DFT results

formula, symmetry, theory, cell volume per atom [Å³/atom]
chalcopyrite cadmium silicon arsenide, "I-42d, No. 122", r2SCAN, 24